First-principles data

At the r²SCAN level, the vacancy-vacancy pair (V(Zn)–V(Zn)) in GaInO4Zn (space group P2/m) (an ordered alloy) (remark: v_Zn–v_Zn can rearrange into a lower defect; the host may rearrange around v_Zn(+1); a lower state of v_Zn(+1) may be missing) shows an association energy (> 0 is attractive) for (V(Zn)-V(Zn))[-] from V(Zn)[2-] + V(Zn)[+] of 1.37 eV.
According to r2SCAN+rVV10, the (101) surface of bismuthinite (Bi2S3) (space group Pnma) (ending in S over S) has an energy of occupied surface states above the valence band maximum of 0.27 eV and a direction-averaged surface stress (tensile positive) of 0.3 N/m.
According to r²SCAN, antifluorite Li2O(1 1 0) surface (outermost layer half a layer of Li2O, subsurface Li2O, from the bulk band edges) has an IP of 5.02 eV.
At the r²SCAN level, Cu2FeSe4Si(1 1 0) surface (space group I-42m) (outermost layer FeSiSe2, subsurface Se, from the bulk band edges) shows an IP of 5.33 eV.
At the r²SCAN level, Ti2AlC MAX phase (space group P63/mmc) shows a shortest Ti–C distance of 2.10 Å and a shortest Ti–Al distance of 2.89 Å.
At the r2SCAN+rVV10 level, the (10-11) surface of InSiTe3 (space group P-31m) (ending in Te over In) shows a computed energy gap at the surface of 0.65 eV.
At the r2SCAN with HSE06 band edges level, Cd on Zn's site in CdZnS2 (space group P-4m2) (in the growth that favours it most) shows a formation energy at the VBM for charge state 0 of 0.01 eV.
According to HSE06, N on O's site in Hf3GeO8 (space group P-43m) (site 4e at 0.2 0.2 0.2) has an ε(3+/2+) − E_v of 0.94 eV, an E_c − ε(3+/2+) of 5.16 eV, an ε(2+/+) − E_v of 1.51 eV, an E_c − ε(2+/+) of 4.59 eV, an ε(+/-) − E_v of 1.82 eV and an E_c − ε(+/-) of 4.28 eV.
At the r²SCAN level, a self-trapped electron polaron in aktashite (As4Cu6Hg3S12) (remark: no self-trapped carrier was found) shows a polaron stabilization energy of 0.00 eV.
According to r2SCAN with HSE06 band edges, substitutional H on the O site in B-O5Ta2 (site 8f at 0.11 0.45 0.97, in the growth that favours it most) (remark: further charges may be stable) has a formation energy at the VBM for charge state +1 of -2.58 eV and a formation energy at the VBM for charge state 0 of 1.56 eV.
At the HSE06 level, TaOF3 (space group Cmcm) shows a computed electronic band gap of a single layer of 4.97 eV.
According to HSE06, CuF6Ge(1 0 -1) surface (space group P-1) (outermost layer F, subsurface 2 F, from the bulk band edges) has an electron affinity of 5.48 eV.
At the r2SCAN+rVV10 level, the (101) surface of NpCl4 (space group I41/amd) (ending in Cl over Cl and 2 Cl, from the bulk band edges) shows an electron affinity of 6.50 eV.
At the r2SCAN+rVV10 with HSE06 band edges level, substitutional Ni on the Mg site in wurtzite MgTe shows a zero-phonon transition energy for hole capture by the q = -1 defect of 2.01 eV, a relaxation energy for hole capture in charge state -1 of 0.20 eV, a mean phonon energy ħω for hole capture at q = -1 of 30 meV, a Huang–Rhys factor S (lower bound, hole capture, q = -1) of 6.7, a classical nonradiative hole-trapping barrier (defect charge -1 before capture) of 4.12 eV and a PL band maximum ħω_max for radiative capture of a VBM hole in charge state -1 of 1.81 eV.
At the r2SCAN with HSE06 band edges level, substitutional Sc on the Si site in 3C-CSi (space group F-43m) (remark: further charges may be stable) shows a free-to-bound emission linewidth at 300 K (electron capture in charge state 0) of 0.42 eV.
According to HSE06, antisite Ca on the Sb sublattice in AgCaSbTe3 (space group P2_1/m) has an ε(0/-) − E_v of 0.00 eV and an E_c − ε(0/-) of 1.22 eV.
At the r2SCAN+rVV10 with HSE06 band edges level, Ag vacancy in chalcopyrite AgInSe2 (space group I-42d) shows an ε(0/-) − E_v of 0.05 eV and an E_c − ε(0/-) of 0.88 eV.
According to HSE06, Ba2O6TeZn(0001) surface (space group R-3m) (outermost layer half a layer of Zn, subsurface BaO3, from the bulk band edges) has an electron affinity of 0.82 eV.
According to r²SCAN, the (110) surface of Sr3NF3 (space group Pm-3m) (ending in half a plane of Sr2F2 over SrNF) (remark: The ionisation energy lies outside the usual range, so it may be wrong) has an empty surface state depth below E_C of 0.91 eV and a direction-averaged surface stress (tensile positive) of 0.4 N/m.
At the r²SCAN level, Ge2Y(0 0 1) surface (space group Cmmm) (outermost layer Y2Ge5, subsurface Y2Ge3) shows a workfunction of 4.03 eV.
According to r2SCAN+rVV10, F10HPPb2(1 1 1) surface (space group P-1) (outermost layer 3 F, subsurface PbF) has a surface formation energy of 0.34 J m⁻².
At the r²SCAN level, the (010) surface of Pu3Co (space group Cmcm) (ending in Pu over 2 Pu) shows a direction-averaged surface stress (tensile positive) of 0.1 N/m.
According to HSE06, the (001) surface of BaAu2Se2 (space group I41/amd) (ending in half a plane of Au over Se, from the bulk band edges) has an electron affinity of 2.80 eV.
According to r2SCAN with HSE06 band edges, an O monovacancy in O9Sr4Ta2 (space group P6_3/m) (site 12i at 0.08 0.35 0.6) has a zero-phonon transition energy for hole capture by the q = +1 defect of 3.31 eV, a relaxation energy for hole capture in charge state +1 of 1.44 eV, a mean phonon energy ħω for hole capture at q = +1 of 44 meV, a Huang–Rhys factor S (lower bound, hole capture, q = +1) of 32.9, a classical nonradiative hole-trapping barrier (defect charge +1 before capture) of 0.60 eV and a PL band maximum ħω_max for radiative capture of a VBM hole in charge state +1 of 1.86 eV.
According to r²SCAN, a neutral N monovacancy in Mg3N4SiSr (space group I4_1/a) (site 16f at 0.08 0.07 0.69, N-rich) has a defect formation energy without geometry optimisation of 4.81 eV and a change in net magnetisation of 1 Bohr magnetons.
According to r2SCAN with HSE06 band edges, a Se self-interstitial in Be3Se4Zn (space group P-43m) (remark: further charges may be stable) has an ε(2+/0) − E_v of 0.53 eV, an E_c − ε(2+/0) of 3.03 eV, an ε(0/2-) − E_v of 3.10 eV and an E_c − ε(0/2-) of 0.46 eV.
According to r²SCAN, CeP2Rh2(1 0 0) surface (space group P4/nmm) (outermost layer CeP2Rh2, subsurface CeP2Rh2) has a surface formation energy of 1.11 J m⁻².
At the r2SCAN with HSE06 band edges level, Al vacancy in AlSiO3 (space group P-31m) (in the growth that favours it most) shows a defect formation energy at mid-gap of 4.75 eV.
At the r2SCAN with HSE06 band edges level, antisite Mo on the Mg sublattice in Ba2MgMoO6 (space group Fm-3m) (remark: further charges may be stable) shows an emission linewidth at 300 K for hole capture by the +3 charge state of 0.69 eV.
According to HSE06, a Si monovacancy in O10Si3SrY2 (space group P-1) (site 2i at 0.17 0.23 0.04) has an ε(0/2-) − E_v of 2.66 eV, an E_c − ε(0/2-) of 4.15 eV, an ε(2-/4-) − E_v of 3.72 eV and an E_c − ε(2-/4-) of 3.09 eV.
According to r²SCAN, a random alloy of Co21Ga1.5Cr0.5B6 (space group Fm-3m) has a heat of formation of -0.10 eV per atom.
According to r²SCAN, GeN3Sr3(0001) surface (space group R-3) (outermost layer 3 Sr, subsurface Ge, from the bulk band edges) has an IP of 2.66 eV.